{"compound": "CuNOF4", "space_group": "Cc", "method": "r2SCAN+rVV10", "magnetic moment [μB/atom]": 0.00}
{"compound": "YBiCl6", "space_group": "R3", "method": "r²SCAN", "magnetic moment [μB/atom]": 0.00}
{"compound": "CoNi7Si8", "space_group": "P-1", "method": "r²SCAN", "magnetic moment [μB/atom]": 0.00}
{"compound": "Ta4GeTe", "space_group": "P4/nmm", "method": "r2SCAN+rVV10", "magnetic moment [μB/atom]": 0.00}
{"compound": "Sr2AuScO4", "space_group": "Imma", "method": "r²SCAN", "magnetic moment [μB/atom]": 0.00}
{"compound": "ZnSb2", "space_group": "P21/c", "method": "r2SCAN+rVV10", "magnetic moment [μB/atom]": 0.00}
{"compound": "Cr(SO4)F", "space_group": "C2/c", "method": "HSE06", "magnetic moment [μB/atom]": 0.00}
{"compound": "LiFe3AlSi3N8", "space_group": "P-4", "method": "r²SCAN", "remark": "the magnetic order is undecided", "magnetic moment [μB/atom]": 0.00}
{"compound": "MgAl2SiAs4", "space_group": "P-42m", "method": "r²SCAN", "magnetic moment [μB/atom]": 0.00}
{"compound": "CsSnTeF", "space_group": "P4mm", "method": "r2SCAN+rVV10", "magnetic moment [μB/atom]": 0.00}
{"compound": "ZnAu2GeS4", "space_group": "P-4", "method": "r²SCAN", "magnetic moment [μB/atom]": 0.00}
{"compound": "CaLuHf2N4", "space_group": "Imma", "method": "r²SCAN", "magnetic moment [μB/atom]": 0.00}
{"compound": "lithium auride", "space_group": "F-43m", "method": "HSE06", "magnetic moment [μB/atom]": 0.00}
{"compound": "K3Y2ScS6", "space_group": "C2/m", "method": "r²SCAN", "magnetic moment [μB/atom]": 0.00}
{"compound": "AgMg2ScS4", "space_group": "Cmmm", "method": "r2SCAN+rVV10", "magnetic moment [μB/atom]": 0.00}
{"compound": "Ca3LaGe4", "space_group": "Pmm2", "method": "r²SCAN", "magnetic moment [μB/atom]": 0.05}
{"compound": "Tl2BaO4", "space_group": "I4/m", "method": "r2SCANh", "magnetic moment [μB/atom]": 0.00}
{"compound": "Mn3Sn", "space_group": "Cmcm", "method": "r²SCAN", "remark": "the magnetic order is undecided", "magnetic moment [μB/atom]": 0.00}
{"compound": "RuOsGa2Al2", "space_group": "P4mm", "method": "r²SCAN", "magnetic moment [μB/atom]": 0.00}
{"compound": "RaAs2O6", "space_group": "C2", "method": "r2SCAN+rVV10", "magnetic moment [μB/atom]": 0.00}
{"compound": "arsenopyrite-type OsAsS", "method": "HSE06", "magnetic moment [μB/atom]": 0.00}
{"compound": "RbY4BiTe4", "space_group": "R3m", "method": "r2SCAN+rVV10", "magnetic moment [μB/atom]": 0.00}
{"compound": "KCu3O2", "space_group": "P-3m1", "method": "r2SCAN+rVV10", "magnetic moment [μB/atom]": 0.00}
{"compound": "Ti4CP3", "space_group": "P6_3/mmc", "method": "GGA-PBEsol", "magnetic moment [μB/atom]": 0.00}